DFT results

Crystal  Space group  Theory  Elastic constant C11 [GPa]  Elastic constant C12 [GPa]  Elastic constant C13 [GPa]  Elastic constant C22 [GPa]  Elastic constant C23 [GPa]  Elastic constant C33 [GPa]
Ag1 Pd3  #65  DFT-r2SCAN  253  140  88.5  204  137  256